Simulation summary

formula & space group & case & theory & ⟨ε_⊥⟩ [%] \\
\hline
NaYbS2 & R-3m & ε_[0001] = +2%, uniaxial & r²SCAN & -0.326 \\